First-principles data

## CdP2 (space group P21/c)
r²SCAN results
band gap pressure coefficient: 22.8 meV/GPa
computed band gap volume deformation potential: -1.35 eV
computed direct band gap deformation potential ∂Eg,dir/∂ln V: -1.35 eV
bulk modulus: 59.3 GPa

## BaNd2MnS5 (space group I4/mcm)
r²SCAN results
VB1–VB2 splitting in the spin channel of the VBM: 0.00 eV

## C16H32N2O9 (space group C2)
r2SCAN+rVV10 shifted to the HSE06 gap results
direct optical absorption onset E_onset at 1 μm⁻¹: 6.76 eV
computed absorption threshold measured from the band-gap energy: 0.13 eV
direct optical absorption onset E_onset at 10 μm⁻¹: 8.20 eV
absorption coefficient at 589 nm from direct transitions: 0.00 per μm
ideal solar cell efficiency for a 0.5 μm thick absorber with direct absorption only: 0.0 %

## Cs4MnCl6 (space group Cc)
r2SCAN+U+rVV10 results
nearest-neighbour bond length d(Mn–Cl): 2.34 Å
nearest-neighbour bond length d(Cs–Cl): 3.35 Å

## HgNiF6 (space group R-3)
r2SCAN+U shifted to the HSE06 gap results
ordinary-ray index of refraction at a wavelength of 589 nm: 2.05
refractive index at 589 nm for light polarized along c: 2.10

## Sc2RuGe2 (space group P4/mbm)
r²SCAN results
N_3d(EF) of Sc in states/(eV·Sc atom): 0.48
N_4d(EF) of Ru in states/(eV·Ru atom): 0.73
N_4s(EF) of Ge in states/(eV·Ge atom): 0.006
N_4p(EF) of Ge in states/(eV·Ge atom): 0.10

## LaCo2PaO6 (space group R-3)
r2SCAN+U results
total magnetic moment per atom: 0.00 μ_B/atom

## ZrTa2B6 (space group P6/mmm)
r²SCAN results
heat of formation: -0.81 eV/atom